Simulation summary

Q: What does PBEsol on HSE06 geometries give for H at an interstitial site adjacent to Ta incorporated on the Zr sublattice in monoclinic ZrO₂ [P2₁/c] (charge -1, spin 1/2, about C1 symmetry, nucleus: Zr with 7 O at 2.07 to 2.26 Å, 3.53 Å from the atom with the most spin) (remark: hardly checked against measurements for such a metal; the isotropic part is numerically unsure by about 3 MHz; the isotropic part lacks core polarization)?
A: The a_iso(⁹¹Zr) is -6.42 MHz.